PBEsol predicts that the band of the wag of CH2 bonded to C and N (the higher in wavenumber of 2 such; one mode per cell) at the reacting site after the step O-H* + SiMe3(NEt2) → O-SiMe2(NEt2)* + CH4 on alpha-cristobalite SiO2 (101) surface carrying 4.9 × 10¹⁴ single silanols/cm² (lateral cell size 1.6 nm²) (remark: not checked against measurements; the product may have lower forms) has an IR intensity per cell with the field normal to the surface of 0.1 km/mol.